Calculated properties

At the GGA-PBEsol level, ordered InGaGeTe₁.₅Se₁.₅ [Amm2] shows an average distance between Se and its 5 nearest neighbours of 2.844 angstrom.
According to GGA-PBEsol, Ac4N2Se3 [C2/m] has an average distance between Se and its 5 nearest neighbours of 3.254 angstrom.